* SnGe2SeTe2 in Cm, No. 8: DFT-LDA (remark: doubtful: it includes the strain energy of another functional's geometry) ΔH_f -0.19 eV atom⁻¹
* LaAuSTe in R-3m, No. 166: r2SCAN+D3(BJ) ΔH_f -1.43 eV atom⁻¹
* Cu2Sn2As2PSb in P1, No. 1: r²SCAN ΔH_f -0.02 eV atom⁻¹
* Ga2Te2Se in Cc, No. 9: r²SCAN ΔH_f -0.50 eV atom⁻¹